Compound & Symmetry & Case & Theory & Remark & Result \\
\hline
a free-standing (0001) film of 6 cation layers cut from wurtzite (P63mc) AlN & - & 2×2 cell, with 2 × (NH2⁻ added on the positive face and H⁺ added on the negative face) per 33 Å² cell & r2SCAN+rVV10 & not checked against measurements; unsure, as the film's gap is nearly or fully closed in r2SCAN+rVV10; includes the effect of the field from its faces' net charge; the bare film is only metastable & reaction energy relative to the bare film per pair of charges added to the surfaces, with uptake of NH3 (negative if favorable) -5.332 eV \\
borosilicate glass with a 4:15 molar ratio of boron to silicon (model composition Si30B8O72) & - & reaction B-O + HCl → B-Cl + H-O of one molecule with one B-O bond, at one 1.36 Å bond picked as typical, with the attacked B bonded to 3 O, and the leaving O to 1 B and 1 Si at an angle of 143° to the bond & PBE0-D3(BJ) on r2SCAN+rVV10 geometries & the glass is a bond-switching model & calculated E_LUMO − E_HOMO at Γ for the starting cell without the molecule 8.25 eV; calculated Γ-point band gap of the supercell in the pre-reaction complex 7.95 eV; calculated cell bandgap at the Γ point after the reaction 7.76 eV \\
substitutional Se replacing the dangling-bond N of the Ga3 back-bonded site near the Al2O3–GaN(0001) interface & - & 1.2 Å into the GaN from interface 2, the N face, (000-1), of GaN against Al2O3 & hybrid DFT (HSE06) & one site in one model; not checked against measurements & passivation reaction energy (negative if exothermic) exchanging atoms with trigonal Se and N2 molecules (Fermi level at mid-gap of GaN) -1.31 eV \\
SiO2(101) (α-cristobalite, single SiOH: 4.9 nm⁻²) & - & O atom (in Cl2HO3Si; bonded to H and O; accepting an H bond from O, donating an H bond to O) of the adsorbed product of the step O-SiHCl2* + O3 → O-SiCl2(OOOH)* (earlier: SiHCl3 binds at O-H and loses Cl as HCl), coverage 0.61 per nm² & r2SCAN on r2SCAN+rVV10 geometries & the product may have lower forms; less sure, as electrons probably drifted into a level that the hole pulls down & Bader charge on core-ionised O, counting the hole's positive charge -0.37 e; adsorbate Bader electron gain in the core-hole state (overstates charge transfer) 0.10 \\
Si3Ge:Te (P-4m2, [Te] = 3.8×10²⁰ cm⁻³, 3.12% of Ge sites) & - & ordered alloy, periodic array of neutral dopants, at the undoped r2SCAN lattice, no spin-orbit coupling & HSE06 on r2SCAN geometries & this method missed its lab check & optical effective mass along the c axis (undoped host, rigid bands, same electron concentration) 0.414 m₀; optical effective mass perpendicular to the c axis (undoped host, rigid bands, same electron concentration) 0.443 m₀ \\
Sn–O bond cleavage in Sn(OH)-OSnOH (a cluster model of SnO) by H2O2 in aqueous solution with the reagent's O–O bond left intact & - & 3 further explicit waters, etchant at 1 mol/L, a path on which the metal first binds the new group & LC-ωPBE-D3(BJ)/SMD//B3LYP-D4 & this method missed its lab check; the metal has fewer neighbors than in many solids, so may react far more easily than its film; the metal may hold too few waters; ωB97M-V's barriers on metals are below measured ones; forms with a further bridge, which can be much lower, were left out & activation free energy at 25 °C (largest rise from the reactants or any earlier minimum) 38.4 kJ/mol; decadic logarithm of the Eyring–Polanyi rate per bond in s⁻¹ at 25 °C with etchant at 1 mol dm⁻³ 6.1 \\
Ge vacancy close to the interface of a Si0.5Ge0.5 epilayer pseudomorphically strained to Si(001) & - & 7.7 Å into the Si0.5Ge0.5 from interface 1, at a site bonded to 3 Ge + 1 Si & HISS & one site in one model; shallow levels aren't counted; a nearby site is lower; a lower state of another sort isn't counted; the defect moves or rebonds away from this site & charge state with minimum formation energy at the Si0.5Ge0.5 VBM 0.00 e; favored charge state under n-type-limit conditions, EF = EC of Si0.5Ge0.5 -2 e \\
SiI2OH* → SiIOH* + I* on the Si-terminated Mo5Si3(110) surface & - & - & harmonic transition-state theory on r2SCAN+rVV10//rev-vdW-DF2 & the same calculation in rev-vdW-DF2 missed its lab check on barriers & log₁₀ of the forward rate constant kf (s⁻¹) at 200 °C 9.0; log₁₀ of the forward rate constant kf (s⁻¹) at 300 °C 9.6; log₁₀ of the forward rate constant kf (s⁻¹) at 400 °C 10.0; log10 of the reverse reaction rate per site in s⁻¹ at unit coverages and 300 °C 1.1 \\
adsorbate-free RuO2(110) & - & ordered monolayer of the alcohol C4H10O (R-OH → RO* + H*, R = butyl, H* on a surface anion), 5.1 molecules per nm², 2 per cell & BEEF-vdW on rev-vdW-DF2 geometries & this kind of calculation missed its lab check; r2SCAN+rVV10's magnetism here may be an artefact; such changes were mostly too negative; protons moved, so the layer isn't quite the equation's product; without spin, though the layer may be magnetic & coating-induced work function change -1.29 eV \\
P42/nmc tetragonal ZrO2, Tm on 6.25% of cation sites, compensating O vacancies on 1.56% of O sites & - & stress-free, one quasi-random Zr30Tm2O63 cell & DFT-PBEsol & not checked against measurements & tr(ε∞)/3 5.51 \\
[Fe(C2H8N2)3]3+ in water & - & octahedral, doublet, ligand bound by 6 amine N; ligand, in any protonation state: ethylenediamine & B3LYP-D4/C-PCM with no outer waters & - & iron–amine nitrogen bond length 2.013 Å \\
gas-phase ligand exchange Ni(acac)2 + Al(CH3)2Cl → Ni(acac)Cl + Al(acac)(CH3)2 & - & acac: acetylacetonate & ωB97X-D3(BJ) & - & length of the new nickel–chlorine bond in the first reaction product 2.12 Å; Mayer bond index for the Ni-Cl bond formed in the first product 1.01; charge on Ni in the first product from Hirshfeld population analysis 0.41 e; length of the new aluminum–oxygen bond in the second reaction product 1.85 Å; Mayer's bond order for the new aluminum-oxygen bond in the second-listed product 1.34; q(Al) (Hirshfeld, second product) 0.50 e \\
magnesium oxide & Fm-3m, no. 225 & V_{O}-B_{Mg} associate, charge 0, spin 1/2, about Cs symmetry, nucleus: O with 5 Mg at 1.96 to 2.05 Å, 2.81 Å from the atom with the most spin, mean of 2 alike & hybrid DFT (HSE06) & - & oxygen-17 hyperfine interaction tensor eigenvalue closest to zero -22.7 MHz; principal component of A(¹⁷O) with the second-largest magnitude -22.8 MHz; oxygen-17 hyperfine interaction tensor eigenvalue farthest from zero -36.3 MHz; core spin-polarisation contribution to A_iso(¹⁷O) 3.17 MHz \\
cubic Y2O3 & Ia-3 & Ge on Y's site next to N on O's site, charge +3, C1 symmetry & DFT (r2SCAN) & - & length of the defect's N-O bond 1.366 Å; net spin magnetic moment 1 μB \\
Si2Cl6* → SiCl2SiCl3* + Cl* on Ni/Si-terminated NiSi(111) with 1.9 acac per nm² & - & 1.54 nm² cell, acac: acetylacetonate & RPBE//rev-vdW-DF2 & the clean surface's cell may differ in width & transition-state destabilization relative to the clean surface, both energies referenced to the gas (positive = less stable) 0.55 eV \\
amorphous In-Zn-O with In:Zn = 1:2 & - & O atom (bonded to 4 Zn; 3.60 Å from the defect) at interstitial H (charge +1; as a hydroxyl; nearest metals Zn at 2.4 Å, Zn at 2.4 Å, Zn at 2.5 Å, Zn at 2.6 Å and In at 2.8 Å) & LAK on r2SCAN geometries & such values missed their lab check; a learned potential made the glass & ¹⁷O QCC (C_Q) 2.00 MHz \\
the aqueous conversion of [La(HSO4)(H2O)7]²⁺ (square antiprismatic, singlet, ligand bound by 1 sulfuryl O, protonated at sulfuryl O) to [La(HSO4)(H2O)8]²⁺ (tricapped trigonal prismatic, singlet, ligand bound by 1 sulfuryl O, protonated at sulfuryl O) & - & balanced by liquid water; ligand, in any protonation state: sulfate & LC-ωPBE-D3(BJ)/SMD//B3LYP-D4 with no outer waters & not checked against measurements & ΔG° at 25 °C 7.4 kJ/mol \\
Nb substituting for Rh at the Σ5 (310)[001] symmetric tilt grain boundary in RhAl with the CsCl structure & - & one solute atom per 0.84 nm² & DFT-PBEsol & not checked against measurements & minimum segregation energy over all sites, relative to a substitutional site in bulk RhAl (negative if bound) -1.73 eV \\
monoclinic zirconia & P21/c, no. 14 & Ti_{Zr}-N_{O} associate, charge 0, spin 1/2, on the O site with 3 Zr at a mean 2.09 Å, about C1 symmetry, nucleus: O with 3 Zr at 2.03 to 2.18 Å, 2.82 Å from the atom with the most spin & r2SCAN on HSE06 geometries & this charge is never the stable one; in a test radical the isotropic part was over 25% off the all-electron value & isotropic ¹⁷O HFCC -10.6 MHz; ¹⁷O dipolar hyperfine coupling T (A∥ = a_iso + 2T) -5.42 MHz \\
pristine β-Ga2O3(010) & - & etch step *Ga + *OH + HBr(g) → *Ga-Br + H2O(g) (HBr turning OH into H2O; once the site has reacted with 1 HBr), 1.37 nm² cell & rev-vdW-DF2//r2SCAN+rVV10 & not checked against measurements; a barrierless path may exist; a higher saddle may lie on the way; includes a rearrangement after desorption; the barrier may be largely the molecule's release from another site; the surface is metastable, as it has a lower form & overall energy barrier (largest increase from any state to a subsequent one, including desorption) 1.16 eV \\
gaseous MoCl5(SMe2) & - & name: pentachloro(dimethyl sulfide)molybdenum & binary-encounter-Bethe (BEB) theory on G0W0 levels//ωB97X-D3(BJ) & not checked against measurements & Maxwellian EII rate coefficient at kT_e = 2 eV 8.3e-16 m³/s; Maxwellian EII rate coefficient at kT_e = 3 eV 7.2e-15 m³/s; Maxwellian EII rate coefficient at kT_e = 5 eV 4.8e-14 m³/s; Maxwellian EII rate coefficient at kT_e = 10 eV 2.4e-13 m³/s \\
low-density a-InGaZnO4 model with ρ = 5.53 g·cm⁻³ & - & O atom (neighbours Ga at 1.83 Å (which has 4 O), Ga at 1.89 Å (4 O), In at 2.20 Å (6 O)), defect-free, quenched sample 5, 1 eV broadening, energy scale calibrated to ZnO's measured peak & r2SCAN with half a core hole & such values missed their lab check; a learned potential made the glass & O K-edge absorption onset at a cross section of 0.25 Mb 532.84 eV; centroid energy of the O K-edge absorption spectrum between 528 and 548 eV 538.85 eV; energy of the 1st of 3 peaks in the oxygen K-edge X-ray absorption spectrum 537.8 eV; energy position of oxygen K-edge XANES peak 2 of 3 540.4 eV; energy of the 3rd of 3 absorption maxima at the oxygen K edge 545.4 eV \\
a 4-atom Mn cluster on bare wurtzite ZnO(10-10) & - & lowest form found, unreacted with the surface & r2SCAN+rVV10 & this method missed its lab check; the intact adatom is only metastable; rests on an intact structure that is metastable against reacting with the surface & energy gain per atom on clustering of isolated adatoms (positive if clustering is favourable) 0.19 eV; E_(N−1) + E1 − EN (adsorbed clusters and isolated adatom) 0.32 eV \\
boron nitride & - & N primary knock-on atom (PKA), hexagonal BN structure, bonded to 3 B, 192-atom cell at 0 K, at r2SCAN+rVV10's lattice, kicked about 3° off [10-10], 57° from pointing at a bonded neighbour, on a line that passes 0.1 Å from the B atom 2.9 Å ahead, one trajectory after a recoil of 32.6 eV & r2SCAN molecular dynamics & - & distance between the recoiling atom and its original site 27.13 fs into the recoil 2.33 Å; distance between the recoiling atom and its original site 38.39 fs into the recoil 2.71 Å; distance between the recoiling atom and its original site 58.36 fs into the recoil 2.77 Å; distance between the recoiling atom and its original site 88.23 fs into the recoil 2.63 Å; distance between the recoiling atom and its original site 131.4 fs into the recoil 2.60 Å; distance between the recoiling atom and its original site 195.87 fs into the recoil 2.62 Å \\
amorphous In-Zn-O with In:Zn = 1:3 & - & Zn atom (bonded to 4 O; 3.55 Å from the defect) at an O vacancy (charge 0; the missing O was bonded to 4 Zn; nearest metals Zn at 1.6 Å, Zn at 1.8 Å, Zn at 1.9 Å, Zn at 2.1 Å and Zn at 3.5 Å) & DFT (r2SCAN) & such values missed their lab check; a learned potential made the glass & C_Q (e²qQ/h) of ⁶⁷Zn -16.0 MHz; quadrupole asymmetry parameter η 0.19 \\
Mg/Ta co-substituted Pca2₁ HfO2 (Mg on 3.12% of cation sites, Ta on 6.25% of cation sites) & - & stress-free, one quasi-random Hf29Ta2MgO64 cell, single domain, axis 1 the long one and 3 along the polarization as counted from fluorite & hybrid DFT (HSE06) & not checked against measurements & elastic stiffness C44 97 GPa; elastic stiffness C55 87 GPa; elastic stiffness C66 130 GPa \\
the aqueous cleavage of the B-O bond of B(OH)2-OSi(OH)3 (a cluster model of borosilicate glass) by HF & - & no further explicit waters, etchant at 1 mol/L, associative path & LC-ωPBE-D3(BJ)/SMD//B3LYP-D4 & this method missed its lab check; in ωB97M-V/SMD it lies below a neighboring minimum, so is no barrier from that side & Gibbs free energy of the first transition state (B-F bond formation and H transfer) relative to the separated reactants at 25 °C 65.9 kJ/mol \\
amorphous Ga-Zn-O with Ga:Zn = 1:5 & - & Zn atom (bonded to 5 O and 1 H; to 5 O without the defect; 1.71 Å from the defect) at interstitial H (charge -1; as H on metal; nearest metals Zn at 1.6 Å, Zn at 1.7 Å, Zn at 2.7 Å, Zn at 2.9 Å and Zn at 3.0 Å) & DFT (r2SCAN) & not checked against measurements; a learned potential made the glass; usually not the lowest form at this charge; includes a lasting rearrangement of the glass; without the cell's charged background, about 0.2 eV higher per unit of positive charge; with the core hole its sign may differ & initial-state chemical shift of the Zn 1s binding energy from its mean in the defect-free film -0.09 eV; initial-state ΔBE(Zn 1s) vs. the same atom without the defect -0.02 eV \\
β-Si3N4 (0001) facet functionalized with OH at 6.0/nm² and NH at 6.0/nm² & - & surface N atom (bonded to H and Si, and to O of the adsorbate; donating an H bond to O; 1.3 Å below the adsorbate-free surface's top heavy atom) beside adsorbed atomic O, coverage 0.67 per nm² & HSE06 ΔSCF on r2SCAN+rVV10 geometries & its lab check passed, but had no case like this; the surface is metastable, as it has a lower form; a bond of the surface opens & N 1s core-level binding energy (CLBE, from the surface's pre-adsorption vacuum level, aligned to one measured peak) 405.47 eV; N 1s core-level shift with respect to the substrate line 2.56 eV \\
Ni/Au(111) (single adatom) & - & - & transition-state theory on r2SCAN+rVV10 & this method missed its lab check on barriers; the prefactor is assumed, and may be tenfold off & per-path rate constant for adatom exchange with a surface atom at 25 °C 8.8 s⁻¹; per-path rate constant for adatom exchange with a surface atom at 100 °C 1800 s⁻¹; per-path rate constant for adatom exchange with a surface atom at 250 °C 820000 s⁻¹; per-path rate constant for adatom exchange with a surface atom at 400 °C 2.4e+07 s⁻¹ \\
pristine copper (111) substrate & - & Cl atom (in AlCl2; bonded to Al) of the adsorbed product of the step AlCl3 → AlCl2* + Cl*, coverage 1.14 per nm² & r2SCAN ΔSCF on r2SCAN+rVV10 geometries & not checked against measurements; the product may have lower forms & Cl 2p3/2 BE shift (after adding the work function of the surface without adsorbates, reference: Cl attached to Al in AlCl3 vapor) -2.96 eV; Cl 2p3/2 BE shift, initial-state part (adsorbate-free surface WF added, reference: Cl bonded to Al in gas-phase AlCl3) -0.75 eV; Cl 2p3/2 BE shift due to final-state effects, referenced to Cl bound to Al in AlCl3 vapor (WF of the adsorbate-free surface added to the BE) -2.21 eV \\
zincblende indium phosphide & - & P_{In} defect, charge +1, spin 1/2, about C3v symmetry, nucleus: In with 4 P at 2.56 to 2.57 Å, 10.51 Å from the atom with the most spin, mean of 3 alike & PBEsol on HSE06 geometries & its structure isn't quite that of the measured centre & net spin within the atom's Voronoi cell 0.004 electrons \\